Calculated properties

compound  symmetry  method  elastic shear modulus [GPa]  Young's modulus [GPa]
SrSb2S4  P21/c  r2SCAN+rVV10  19  48
CaNi<sub>3</sub>Al<sub>2</sub>  P6/mmm, hexagonal  r2SCAN+rVV10  73  182
BaMnGaF7  C2/c  r2SCAN+U  28  74
MnSnTeO<sub>6</sub>  P321, trigonal  DFT-r2SCAN  65  172
AgInTeSe  I2<sub>1</sub>2<sub>1</sub>2<sub>1</sub>, orthorhombic  DFT-r2SCAN  14  37
Sc2Ir2Al  Immm  DFT-r2SCAN  50  136
elpasolite (K<sub>2</sub>NaAlF<sub>6</sub>)  -  DFT-r2SCAN  34  84
RuIr<sub>3</sub>O<sub>8</sub>  Immm, orthorhombic  DFT-r2SCAN  108  288
YBi<sub>3</sub>Ru<sub>4</sub>O<sub>14</sub>  R-3m, rhombohedral  DFT-r2SCAN  90  233
rhombohedral CrCl<sub>3</sub>  R-3, rhombohedral  r2SCAN+U+rVV10  14  36
Mg<sub>4</sub>ZnO<sub>5</sub>  I4/m, tetragonal  DFT-r2SCAN  121  293
Zr<sub>3</sub>Tc<sub>3</sub>SiP<sub>2</sub>  P-62m, hexagonal  DFT-r2SCAN  117  297